Computed values

| crystal | space group | system | method | largest lasting moment of a d shell in the paramagnet [μB] | largest instantaneous moment of a d shell [μB] | mass enhancement of the quasiparticles |
|---|---|---|---|---|---|---|
| MoCoRhGa | P4/mmm, No. 123 | 2/2 SL | PBEsol+DMFT | 0.433 | 1.802 | 1.554 |